DFT results

The (100) face of Ca-Ti-Ir compound CaTi₂Ir₂ (space group #139) (4.2 Å film) was studied in r2SCAN, where its surface energy equals 1.64 J m-2.